HSE run on In2B3P5 [Imm2], on the lattice of Ga2B3P5 finished: density of states within about 0.2 eV of the Fermi level = 0.028 states/eV per atom
SCAN run on BaRhAg2 [R3m, No. 160] finished: density of states within about 0.2 eV of the Fermi level = 0.428 states/eV per atom, mean Fermi velocity = 6.262 10⁵ m/s
HSE run on hexagonal close-packed Ti, +0.5% biaxial strain parallel to (10-10) finished: density of states within about 0.2 eV of the Fermi level = 0.554 states/eV per atom, mean Fermi velocity = 4.276 10⁵ m/s
HSE run on 1T-PdSe2 [P-3m1], +1% uniaxial strain along [0001] finished: density of states within about 0.2 eV of the Fermi level = 0.288 states/eV per atom, mean Fermi velocity = 4.995 10⁵ m/s, energy relative to the unstrained cell = -0.015 meV/atom, uniaxial stress, positive in tension = 0.065 GPa
SCAN run on NiAl5 [P-3m1, No. 164] finished: density of states within about 0.2 eV of the Fermi level = 0.366 states/eV per atom
DFT-LDA run on TaGe2 [P6_222, No. 180], under 20 GPa pressure finished: density of states within about 0.2 eV of the Fermi level = 0.355 states/eV per atom
MS-PBEl run on W2IrNi [P4/mmm, No. 123] finished: density of states within about 0.2 eV of the Fermi level = 0.831 states/eV per atom, mean Fermi velocity = 4.092 10⁵ m/s
r²SCAN+SOC run on Sn2Si7C [R3m], -0.75% biaxial strain in the (0001) plane finished: density of states within about 0.2 eV of the Fermi level = 0.102 states/eV per atom
r²SCAN+SOC run on TaRh5 [P-62m, No. 189] finished: density of states within about 0.2 eV of the Fermi level = 1.168 states/eV per atom
rVV10+SOC run on MoNb2S6 [R-3, No. 148] finished: density of states within about 0.2 eV of the Fermi level = 0.576 states/eV per atom
rVV10 run on TaCu3 [Pm-3m] finished: density of states within about 0.2 eV of the Fermi level = 1.528 states/eV per atom, mean Fermi velocity = 2.362 10⁵ m/s
GGA-PBEsol run on MgSc2HfN4 [P2/m, No. 10], uniaxial strain ∥ [100]: +3% finished: density of states within about 0.2 eV of the Fermi level = 0.042 states/eV per atom, energy relative to the unstrained cell = 11.34 meV/atom, uniaxial stress, positive in tension = 10.73 GPa
r²SCAN-L run on MgYCu3Ag [R3m] finished: density of states within about 0.2 eV of the Fermi level = 0.457 states/eV per atom
GGA-PBEsol run on PtGe [C2/m, No. 12], under 2 GPa pressure finished: density of states within about 0.2 eV of the Fermi level = 0.405 states/eV per atom
GGA-PBEsol run on Hf2V3Rh [R-3m, No. 166] finished: density of states within about 0.2 eV of the Fermi level = 0.705 states/eV per atom, shear modulus (Hill average) = 68.25 GPa, Young's modulus (Hill average) = 182.5 GPa, elastic constant C11 = 261.2 GPa, elastic constant C12 = 131.3 GPa, elastic constant C13 = 153.9 GPa
TM run on VPdSi [P63/mmc] finished: density of states within about 0.2 eV of the Fermi level = 0.969 states/eV per atom, spin polarisation near the Fermi level = 30.04 %, largest spin moment on one atom = 0.407 μB
HISS run on Cu3Al5 [Fmm2, No. 42] finished: density of states within about 0.2 eV of the Fermi level = 0.234 states/eV per atom
HISS run on Ti6InSn [P-6m2, No. 187] finished: density of states within about 0.2 eV of the Fermi level = 0.490 states/eV per atom
r²SCAN+SOC run on ordered Y3Al0.5Ga0.5N [Fm-3m, No. 225], +4.5% [110]/[001] shear strain finished: density of states within about 0.2 eV of the Fermi level = 0.383 states/eV per atom, energy relative to the unstrained cell = 9.252 meV/atom, shear stress = 3.059 GPa
r²SCAN run on Nb3C2 [R-3c] finished: density of states within about 0.2 eV of the Fermi level = 0.506 states/eV per atom
GGA-PBEsol run on TiV2Mn3 [P4/mmm, No. 123] finished: density of states within about 0.2 eV of the Fermi level = 0.596 states/eV per atom, spin polarisation near the Fermi level = -16.26 %, shear modulus (Hill average) = 105.1 GPa, Young's modulus (Hill average) = 274.2 GPa, elastic constant C11 = 460.4 GPa, elastic constant C12 = 127.2 GPa
r²SCAN run on Pt3Rh [P-6m2, No. 187] finished: density of states within about 0.2 eV of the Fermi level = 1.806 states/eV per atom, mean Fermi velocity = 3.042 10⁵ m/s, Drude plasma energy (mean over directions) = 6.316 eV, Drude plasma energy (in the basal plane) = 6.916 eV, Drude plasma energy (along c) = 4.902 eV, resistivity times mean free path, ρλ (mean over directions) = 5.039 10⁻¹⁶ Ω m²
r²SCAN+SOC run on Mo4SnPN2 [P-6m2, No. 187], keeping the Ti4SnPN2 lattice finished: density of states within about 0.2 eV of the Fermi level = 0.788 states/eV per atom
GGA-PBEsol run on TiPtZnIn [F-43m], on the lattice of TiNiZnIn (remark: doubtful: the average over energy may be far from the value at the Fermi level itself, and can even change the other way) finished: density of states within about 0.2 eV of the Fermi level = 0.558 states/eV per atom